First-principles data

hexagonal Ta2InC (P63/mmc) by r²SCAN → colour CIELAB (L*) 73, colour CIELAB (a*) 0.00, colour CIELAB (b*) -2, colour CIELAB (C*) 2
hexagonal HfZrCu4Al2 (P-6m2) by r²SCAN → colour CIELAB (L*) 77, colour CIELAB (a*) -2, colour CIELAB (b*) 1, colour CIELAB (C*) 2
Ca2Co5C4 (Fmmm) by r²SCAN → colour CIELAB (L*) 75, colour CIELAB (a*) -1, colour CIELAB (b*) 1, colour CIELAB (C*) 1
RhCu (Pmmn) by r²SCAN → colour CIELAB (L*) 86, colour CIELAB (a*) 1, colour CIELAB (b*) 1, colour CIELAB (C*) 2
tetragonal Ta2Nb2Ru (I4/mmm) by r²SCAN → colour CIELAB (L*) 83, colour CIELAB (a*) 1, colour CIELAB (b*) 5, colour CIELAB (C*) 5
tetragonal Ca2Rh (I4/mmm) by r²SCAN+rVV10 → colour CIELAB (L*) 78, colour CIELAB (a*) 3, colour CIELAB (b*) 1, colour CIELAB (C*) 3
hexagonal V4AuC2S (P-6m2) by r²SCAN → colour CIELAB (L*) 81, colour CIELAB (a*) -1, colour CIELAB (b*) 4, colour CIELAB (C*) 5
LaYPt2 (Amm2) by r²SCAN → colour CIELAB (L*) 72, colour CIELAB (a*) -4, colour CIELAB (b*) -4, colour CIELAB (C*) 6
orthorhombic MoRu6Ga5 (Immm) by r²SCAN → colour CIELAB (L*) 77, colour CIELAB (a*) 0.00, colour CIELAB (b*) -2, colour CIELAB (C*) 2
La9Mg5Ni4 (P4/mmm) by r²SCAN → colour CIELAB (L*) 80, colour CIELAB (a*) 0.00, colour CIELAB (b*) 4, colour CIELAB (C*) 4
trigonal ZrNb3Ga2C2 (P3m1) by r²SCAN → colour CIELAB (L*) 75, colour CIELAB (a*) 0.00, colour CIELAB (b*) -3, colour CIELAB (C*) 3
tetragonal Ni2RhCu (I4/mmm) by r²SCAN → colour CIELAB (L*) 87, colour CIELAB (a*) -1, colour CIELAB (b*) 5, colour CIELAB (C*) 5